| Formula | Symmetry | System | Functional | Result | observed |
|---|---|---|---|---|---|
| Ni3Ca2Si8 | Amm2, no. 38 | - | DFT-r2SCAN | formation energy -0.41 eV per atom | - |
| CoNiSr2O6 | I4/mmm, no. 139 | - | r²SCAN+U | largest atomic moment 2.35 μB; magnetisation 0.33 T; size of the spin polarisation at Fermi level 42 %; lead of parallel spins over the best other order 77 meV per magnetic atom | - |
| Mn2SnS4 | Cmmm | transition: Néel | r²SCAN linear response, mean field | mean-field Néel temperature by linear response 244 K | - |
| Fe2CuNaS4 | P2_1, no. 4 | - | DFT-r2SCAN | lead of the best altermagnetic order over the best other 67.1 meV per magnetic atom; mean altermagnetic splitting 0.032 eV; largest altermagnetic splitting 0.19 eV | - |
| GdO2H | P2_12_12_1, no. 19 | - | DFT-r2SCAN | largest atomic moment 6.87 μB; magnetisation 0.00 T; lead of parallel spins over the best other order -4 meV per magnetic atom | - |
| LiMnSbTe3 | Cm | - | r²SCAN+rVV10 | net magnetic moment 0.00 μB per atom | - |
| Yb3AsN | Pm-3m | - | DFT-r2SCAN | theoretical band gap 0.00 eV | - |
| AgI8Br | P1, no. 1 | - | r²SCAN+rVV10 | density 5.27 g/cm³; energy above competing phases 2 meV/atom; cohesive energy 1.69 eV/atom | - |
| tetragonal spinel V2MnO4 | I4_1/amd, no. 141 | - | DFT-r2SCAN | density 4.82 g/cm³; energy above competing phases -45 meV/atom; cohesive energy 5.90 eV/atom | V2MnO4 (cubic spinel, Fd-3m): density = 4.76 g/cm³ (pycnometry) |
| Re2HfBa3O9 | P-3m1, no. 164 | - | DFT-r2SCAN | formation energy -2.76 eV per atom | - |
| Rb2Si2C8O5 | R3, no. 146 | - | r²SCAN+rVV10 | formation energy -1.43 eV per atom | - |
| KFe2S3 | Cmcm | - | r²SCAN+rVV10 | density 3.10 g/cm³; energy above competing phases -32 meV/atom; cohesive energy 4.23 eV/atom | density = 3.029 g/cm³ (rasvumite, calculated from cell, X-ray) |
| CuLi6Si2 | P3m1, no. 156 | - | DFT-PBE | formation energy -0.23 eV per atom | - |
| CdCr2Te4 | Fd-3m | double counting: following, kelvin: 600 | PBEsol+DMFT at 600 K | magnetic ions' share of the states at the poorer edge of that gap 12 % | - |
| InPd6Sm | I4/mmm, no. 139 | - | DFT-r2SCAN | volume 16.9 Å³ per atom | - |
| BaOsH8 | I-4m2 | - | derived from r²SCAN and from the RPA on formation and cohesion (on PBE's orbitals) | correction by the RPA to the formation energy 0.10 eV per atom | - |